Simulation summary

The reaction O-SiHCl2* + H2 → O-SiH2Cl* + HCl (co-reactant's ligand exchange; following O-H* + SiHCl3 → O-SiHCl2* + HCl; the grafted Si is bonded to one O of the surface) on α-cristobalite SiO2(101) with 4.9 single silanols per nm² (1.63 nm² cell) was studied in transition-state theory on r2SCAN+rVV10 (remark: this method missed its lab check on barriers), where its decadic logarithm of the rate of passage over the barrier (s⁻¹ per empty site) starting from gas at 1 Torr and 100 °C equals -23.5, its decadic logarithm of the rate of passage over the barrier (s⁻¹ per empty site) starting from gas at 1 Torr and 200 °C equals -17.7, its decadic logarithm of the rate of passage over the barrier (s⁻¹ per empty site) starting from gas at 1 Torr and 300 °C equals -13.9 and its decadic logarithm of the rate of passage over the barrier (s⁻¹ per empty site) starting from gas at 1 Torr and 400 °C equals -11.2.
The etch step (*Ge)SiI3 + HF(g) → *GeH + SiI3F(g) (HF breaking the last Si-Ge back bond) on H-covered Ge(111) with one adatom bound to each topmost Ge (1.25 nm² cell) was studied in transition-state theory on RPBE//r2SCAN+rVV10 (remark: r2SCAN+rVV10 missed its lab check on barriers; a lower path may exist), where its log base 10 of the number of barrier crossings per second per open site from the gas at 25 °C and 1 Torr equals -26.6, its log base 10 of the number of barrier crossings per second per open site from the gas at 250 °C and 1 Torr equals -14.0 and its log base 10 of the number of barrier crossings per second per open site from the gas at 600 °C and 1 Torr equals -7.1.